Calculated properties

At the harmonic transition-state theory on r2SCAN+rVV10//rev-vdW-DF2 level, the reaction N2H4* → 2 NH2* on Mo(110) precovered with 1.1 PhEt per nm² (1.75 nm² cell, PhEt: ethylbenzene) (remark: the same calculation in rev-vdW-DF2 missed its lab check on clean surfaces' barriers; any barrier to entering the layer is left out) shows a decadic logarithm of the reactive sticking coefficient at 300 °C in the absence of blocking by the layer of 0.0.
At the harmonic transition-state theory on rev-vdW-DF2 level, *AlH2F → *AlHF + *H over Rh(111) (remark: this method missed its lab check on barriers) shows a base-10 logarithm of the reactive sticking coefficient at 300 °C of 0.0.